{"compound": "N-terminated (10-11) surface of epsilon-phase TaN containing one In-on-Ta point defect at a depth of 0.9 Å", "system": "In displaced from the lattice site after relaxation", "method": "rev-vdW-DF2", "remark": "a host atom moved far off its site", "vertical offset of In above the highest atoms of the clean substrate [angstrom]": 0.15, "In displacement from the ideal lattice site [angstrom]": 1.05, "distance between In and the closest N atom [angstrom]": 2.35, "atoms-in-molecules (AIM) charge of indium [e]": 0.35, "max. host atom displacement [angstrom]": 1.38}